Calculated properties

h-magnesium monoxide (P6₃/mmc), (10-10) face, 9.1 Å film | rSCAN | ionization energy: 5.61 eV [expt.: MgO (Fm-3m): ionisation energy 6.7 eV (MIES)]
rutile iridium(IV) oxide, neutral N interstitial defect, 24-atom cell | RPBE | density of electronic states g(E) within roughly 0.4 eV on either side of the Fermi level: 0.441 states/eV per atom
SiO2 (Ima2) | HSE06@PBE | calculated widest band gap in the vicinity of the Fermi level: 7.444 eV | calculated highest occupied to lowest unoccupied eigenvalue gap: 7.444 eV [expt.: SiO2 (quartz, P3121): band gap 9.0 eV (approximate)]
GeSiN₂O (P2₁), (100) face, 14.5 Å film | DFT-PBE | E_surf: 1.60 J/m^2
NiW (P4/mmm), (110) face, 9.4 Å film | DFT-PBEsol | density of electronic states g(E) within roughly 0.2 eV on either side of the Fermi level: 0.912 states/eV per atom
Al₂Ga₃As₅ (R3m), (11-20) face, 8.1 Å film | DFT-PBE | avg. NN distance rNN: 2.466 Å | geometric slab thickness excluding atomic radii: 6.636 Å | minimum atomic pair distance r_min: 2.447 Å
MoW₂Si₆ (Fmmm), neutral Si vacancy (next to 3 Mo, 5 Si and 2 W), 27-atom cell | DFT-PBEsol | mean radial displacement of the defect's first coordination shell (positive outward): -0.006 Å | maximum host-atom displacement: 0.127 Å
Mo₂W₂TaC₅ (P3m1) | PET-OMAD-S (machine-learned potential) | Voigt–Reuss–Hill shear modulus: 212.3 GPa | modulus of elasticity (Hill average): 524.0 GPa | C11: 572.2 GPa | C12: 174.0 GPa | C13: 184.7 GPa | C33: 751.8 GPa
Cd4HfSnO8 (P2/m) | DFT-PBE (remark: doubtful) | directionally averaged hole effective mass (harmonic mean): 1.857 m0
NbTaP₂ (Pc) | DFT-r2SCAN | ΔHf: -1.07 eV atom⁻¹
sodium hydride (I4/mmm), Sr dopant on a Na site, under +1% of biaxial strain in the (001) plane, 1 in 16 | DFT-PBE | lattice parameter a: 3.455 Å | c: 4.917 Å | avg. dopant–NN distance (6 neighbors): 2.480 Å | ΔV/V (per-atom volumes): 2.686 %
testibiopalladite (PdSbTe), (001) face, 10.0 Å film | DFT (LDA) (remark: doubtful: it includes the strain energy of another functional's geometry) | E_surf: 0.68 J/m^2
LiBC5 (Amm2) | DFT-PBEsol | density of electronic states g(E) within roughly 0.2 eV on either side of the Fermi level: 0.023 states/eV per atom
Li2MnSiO4 (Fmm2), neutral O vacancy (site 2 of 2), 32-atom cell | rSCAN | M_tot per cell: 0.000 μ_B | maximum spin magnetic moment on a single atom: 4.453 μ_B
B1 lead monosulfide, (001) face, 9.0 Å film | DFT-PBE | E_vac − E_CBM: 3.51 eV [expt.: PbS (Fm-3m): electron affinity 4.6 eV (300 K)]
ReMoS₄, neutral Mo vacancy in a sheet, 36-atom cell, from the pure elements | DFT-PBE (remark: doubtful: it includes the strain energy of another functional's geometry) | defect formation energy: 1.88 eV
marcasite-type iron diselenide, neutral Fe vacancy, 24-atom cell, Se-rich | MACE-MPA-0 (machine-learned potential) | defect formation energy: 0.20 eV
Ga₄Mn (R-3m), Ge dopant on a Ga site, 1 in 24 | PET-OMat-S (machine-learned potential) | ΔE_sub: 0.56 eV
MoNb₂TiN₄ (P3m1) | DFT-PBE | density of electronic states g(E) within roughly 0.4 eV on either side of the Fermi level: 0.411 states/eV per atom
MoN (P63/mmc), W substituting for Mo (site 1 of 2), 1 in 16 | DFT (LDA) | ΔE_sub: 0.17 eV
zinc-blende aluminum monophosphide, (110) face, 7.7 Å film | MACE-MPA-0+D3(BJ) (machine-learned potential) | E_surf: 1.09 J/m^2
YN (Fm-3m), (001) surface, 7.2 Å film | DFT (LDA) | E_surf: 1.26 J/m^2
titanium (Cmmm), substitutional Hf atom (14-fold site), under +3% of biaxial strain in the (10-10) plane, 1 in 36 | DFT-PBE | lattice parameter a: 4.717 Å | length of lattice vector b: 7.810 Å | c: 2.916 Å | avg. dopant–NN distance (14 neighbors): 3.049 Å | ΔV/V (per-atom volumes): 0.464 %
ReNa₂I₄Br₂, two-dimensional structure | DFT-r2SCAN (remark: doubtful: it includes the strain energy of another functional's geometry) | mixing enthalpy ΔH_mix with respect to Na₂ReI₆ and Na₂ReBr₆ in the same 2D structure: 1.362 meV/atom
Nb3WTe6S2, sheet | DFT-PBEsol | density of electronic states g(E) within roughly 0.4 eV on either side of the Fermi level: 0.666 states/eV per atom | mixing enthalpy ΔH_mix with respect to W₂Te₃S and Nb₂Te₃S in the same 2D structure: -1.247 meV/atom
thallium gallium ditelluride (I4/mcm), (101) face, 10.5 Å film | DFT (LDA) | ionization energy: 4.86 eV
NiRu (R-3m) | DFT-PBE | ΔHf: 0.16 eV atom⁻¹
MoWS₂Se₂ (Pm), two-dimensional structure, 1 layer | DFT-PBE (remark: doubtful: it includes the strain energy of another functional's geometry) | ΔHf: -0.75 eV atom⁻¹
rock-salt caesium iodide, (110) face, 13.5 Å film | SCAN | E_vac − E_CBM: 1.25 eV [expt.: CsI (Pm-3m): electron affinity 0.1 eV]
HgZnAu₂Ca₃Sr₃ (Amm2) | PET-OMAD-S (machine-learned potential) | speed of sound (shear waves, polycrystal): 1.573 km/s | Debye characteristic temperature from elastic data: 168.6 K
InGa2Al2As5 (R3m) | DFT-PBE | average volume per atom: 24.8 Å^3/atom
BiRb₃ (P6₃/mmc), (0001) face, 5.8 Å film | PET-OMat-S (machine-learned potential) | E_surf: 0.14 J/m^2